DFT results

single gas-phase pair of neutral Co and Sb atoms, lowest electronic state found, head-on collision, by centre-of-mass energy; scalar-relativistic PBE0 (remark: not checked against measurements); minimum internuclear distance at a collision energy of 1 eV 1.892 Å; minimum internuclear distance at a collision energy of 3 eV 1.786 Å; minimum internuclear distance at a collision energy of 10 eV 1.596 Å; minimum internuclear distance at a collision energy of 30 eV 1.368 Å; minimum internuclear distance at a collision energy of 100 eV 1.100 Å; minimum internuclear distance at a collision energy of 300 eV 0.860 Å
nickel (Ni) (No. 225), vacancy-trapped helium, ferromagnetic, He next to 12 Ni; RPBE; minimum He-Ni distance 2.54 Å; He–vacancy distance (vacancy on the nearest ideal Ni site) 0.00 Å